B3LYP predicts that monoclinic SnSi3O8 [C2/m] has a calculated Eg (direct) of 5.797 eV.